DFT results

## Si (No. 227), Au on an interstitial site at the Shockley partial with a 90° angle between Burgers vector and dislocation line, Burgers vector 1/6⟨112⟩, line along ⟨110⟩, glide plane (111), core structure: glide set, with the double-period reconstruction, one defect per 15.4 Å of line
HSE06 on r2SCAN geometries results
remark: not checked against measurements
equilibrium charge state q at the dislocation core for EF = E_VBM + Eg/2: 1 e
stable q (bulk site, EF − EV = Eg/2): 1 e
core-site defect level (+1/-1) above bulk Ev: 0.83 eV
charge transition level ε(+1/-1) in the bulk, relative to the VBM: 0.95 eV

## amorphous InGaZnO4 (cooled at 270 K/ps), O atom (bonded to 2 In and 2 Ga; to 2 In, 1 Ga and 1 Zn without the defect; 3.94 Å from the defect) at an O vacancy with one H 3.0 Å away (charge -1; as H on metal; the missing O was bonded to 1 In, 1 Ga and 1 Zn; the metals nearest to the vacant site are Zn at 1.6 Å, In at 2.0 Å, Ga at 2.5 Å, Zn at 3.1 Å and Zn at 3.5 Å)
LAK on r2SCAN geometries results
remark: such values missed their lab check; a learned potential made the glass; it may ionize in a larger cell; metals trap two of the electrons, and in HSE06 such forms are almost never as stable as charge +1; includes a lasting rearrangement of the glass
oxygen-17 quadrupolar coupling C_Q: 1.25 MHz